Simulation summary

1. monoclinic BiSn2Au6 [C2/c, no. 15], antimony replacing bismuth (Sb_Bi), substituted fraction x = 1/4: DFT-r2SCAN substitution energy E_sub 0.10 eV
2. orthorhombic Pd2LaSb2 [Cmme, no. 67], yttrium replacing lanthanum (Y_La), substituted fraction x = 1/6: PET-MAD-S 1.6 (machine-learned potential) substitution energy E_sub 0.99 eV
3. hexagonal Nb3AsSe3 [P6_3/m, no. 176], antimony replacing arsenic (Sb_As), substituted fraction x = 1/4: DFT-r2SCAN substitution energy E_sub 1.46 eV
4. tetragonal HgCdMg2Te4 [I-4, no. 82], antimony replacing tellurium (Sb_Te), substituted fraction x = 1/16: r2SCAN+D3(BJ) (remark: doubtful: it includes the strain energy of another functional's geometry) substitution energy E_sub 1.93 eV
5. rhombohedral Sc2GeS [R-3m, no. 166], nitrogen replacing sulfur (N_S), substituted fraction x = 1/7: r2SCAN+rVV10 (remark: doubtful: it includes the strain energy of another functional's geometry) substitution energy E_sub 1.91 eV
6. hexagonal GaMo3Se3 [P6_3/m, no. 176], lead replacing gallium (Pb_Ga), substituted fraction x = 1/4: r2SCAN+rVV10 (remark: doubtful) substitution energy E_sub -0.07 eV
7. SnGe4SSe4 [R3m], Al substituting for Sn, 1 in 4: DFT (LDA) (remark: doubtful: it includes the strain energy of another functional's geometry) substitution energy E_sub 0.31 eV
8. monoclinic AlGa5As2Sb4 [Pm, no. 6], mercury replacing aluminum (Hg_Al), substituted fraction x = 1/4: r2SCAN+SOC (remark: doubtful: it includes the strain energy of another functional's geometry) substitution energy E_sub 1.14 eV
9. Ti8N3O [C2/m], P substituting for N (site 1 of 2), 1 in 9: DFT-HSE06 substitution energy E_sub 2.97 eV
10. δ-Al3Pd2 [P-3m1, no. 164], germanium replacing aluminum (Ge_Al) (11-fold site), substituted fraction x = 1/27: DFT-PBEsol substitution energy E_sub 0.73 eV
11. cubic RuScBa2O6 [Fm-3m, no. 225], europium replacing barium (Eu_Ba), substituted fraction x = 1/6: DFT-r2SCAN (remark: not the ground state; doubtful: it includes the strain energy of another functional's geometry) substitution energy E_sub -0.20 eV
12. CaNi4Si6 [I-42m], Sb substituting for Si (8-fold site), 1 in 18: DFT-HSE06 substitution energy E_sub 0.81 eV
13. orthorhombic La2OS2 [Ibam, no. 72], phosphorus replacing oxygen (P_O), substituted fraction x = 1/6: DFT-HSE06 (remark: doubtful: it includes the strain energy of another functional's geometry) substitution energy E_sub 7.17 eV
14. monoclinic W2Ta2Se7Te [Pm, no. 6], scandium replacing tantalum (Sc_Ta) (next to 5 Se and 1 Te), substituted fraction x = 1/4: rVV10 substitution energy E_sub -0.56 eV
15. FeSn2 [I4/mcm], Nb substituting for Fe, 1 in 8: DFT-r2SCAN (remark: not the ground state) substitution energy E_sub -0.48 eV
16. trigonal ordered GaTe0.625S0.375 [P3m1, no. 156], nitrogen replacing sulfur (N_S) (site 2 of 3), substituted fraction x = 1/9: r2SCAN+rVV10 substitution energy E_sub 2.93 eV
17. trigonal Ga3RhSc3Si2 [P31m, no. 157], lanthanum replacing scandium (La_Sc), substituted fraction x = 1/9: SOGGA (remark: doubtful: it includes the strain energy of another functional's geometry) substitution energy E_sub 0.93 eV
18. trigonal AlInScN3 [P3m1, no. 156], mercury replacing indium (Hg_In) (site 1 of 2), substituted fraction x = 1/6: SevenNet-l3i5 (machine-learned potential) substitution energy E_sub 2.93 eV
19. rhombohedral ordered Ba0.5Ca0.5 [R-3m, no. 166], yttrium replacing calcium (Y_Ca), substituted fraction x = 1/16: PET-OMat-S (machine-learned potential) substitution energy E_sub 0.69 eV
20. trigonal Ga2ZnPt2 [P-3m1, no. 164], silver replacing zinc (Ag_Zn), substituted fraction x = 1/6: MS-B86bl (remark: doubtful: it includes the strain energy of another functional's geometry) substitution energy E_sub 1.11 eV
21. AlB2-type TiB2, sulfur replacing boron (S_B), substituted fraction x = 1/16: rev-vdW-DF2 (remark: doubtful: it includes the strain energy of another functional's geometry) substitution energy E_sub 4.13 eV
22. NbRu2Al [Fm-3m], Ti substituting for Al, 1 in 8: rMS-RPBEl (remark: doubtful: it includes the strain energy of another functional's geometry) substitution energy E_sub 0.71 eV
23. orthorhombic Nb4SiC2 [Cmcm, no. 63], indium replacing silicon (In_Si), substituted fraction x = 1/6: r2SCAN+SOC substitution energy E_sub 2.15 eV
24. tetragonal Sn2TiO6 [P4_2/mnm, no. 136], nitrogen replacing oxygen (N_O) (site 2 of 2), substituted fraction x = 1/24: SOGGA11 (remark: doubtful: it includes the strain energy of another functional's geometry) substitution energy E_sub 4.61 eV